Computed values

| compound | symmetry | method | remark | top zone-centre optical mode [cm⁻¹] |
|---|---|---|---|---|
| LaZnTl | P6₃/mmc | r2SCAN | has imaginary modes; without LO-TO splitting | 160 |
| CaNiO₃ | P6₃/mmc | r2SCAN+U | has imaginary modes; without LO-TO splitting | 711 |
| Ag₄BiF₇ | C2/m | r2SCAN+rVV10 | has imaginary modes; without LO-TO splitting | 440 |
| AgCuCr₂O₄ | P6̄m2 | r2SCAN+U | without LO-TO splitting | 727 |